Simulation summary

* Mg7NiO8 (P4/mmm): r2SCAN+U phonon mean free path at 50% cumulative lattice thermal conductivity at room temperature (BTE, r2SCAN+U) 193.5 nm, four-phonon scattering fraction for heat-carrying modes at room temperature from the Boltzmann transport equation with r2SCAN+U 5.0 %
* Na4Li8Sn3Bi (Pm-3m): r²SCAN formation enthalpy -0.40 eV per atom
* K₂Te₂ (Pbam, No. 55): r2SCAN+rVV10 mass density 3.96 g/cc, signed distance to the hull of all other phases (positive above) 21 meV per atom, atomization energy per atom 2.71 eV per atom
* TiCuSiTe (P4/nmm): r²SCAN net magnetic moment μ 0.00 μB per atom
* Mg₂Li₂SiTe (R3̄m, No. 166), (011̄5) slab: r²SCAN surface energy γ 0.58 J/m2
* MnYCsSe₃ (Cmcm, No. 63): r2SCAN+rVV10 theoretical electronic band gap 2.12 eV
* AlSi₂C₂N (P6₃mc, No. 186): r²SCAN formation enthalpy -0.71 eV per atom
* Sc₄SbI₅ (C2/m, No. 12): GGA-PBEsol shear modulus μ 19 GPa, tensile modulus 46 GPa
* InBiSrBaO₆ (P2₁, No. 4): r²SCAN mass density 7.27 g/cc, signed distance to the hull of all other phases (positive above) 9 meV per atom, atomization energy per atom 4.69 eV per atom
* HfSe3 (P21/m): optB86b-vdW net magnetic moment μ 0.00 μB per atom
* V₃InO₉ (C2/m, No. 12), (101̄) slab: r2SCAN+rVV10 ionization energy 7.54 eV
* BeGeN2 (Pna21), (210) surface: r²SCAN (remark: may be polar) surface energy γ 2.33 J/m2